Computed values

Within r2SCAN meta-GGA, interstitial F at the coincidence interface of tetragonal MoSi2(110) with O-terminated α-quartz SiO2(0001) (1.59 nm² of interface per solute atom, surface cell ratio 9:7, relative rotation 19°, residual SiO2 strain 4.4% / 4%) (remark: not checked against measurements; an idealized interface, with no sites tried inside the SiO2; the partner has distorted; on the faces it's nearly two separate defects; the conductor would break within itself first; the fracture surfaces are metastable; the bare oxygen-rich face may have a lower form) is found to have a ΔEFS of an interstitial solute, bulk MoSi2 site to MoSi2 fracture surface (negative if bound) of -6.72 eV.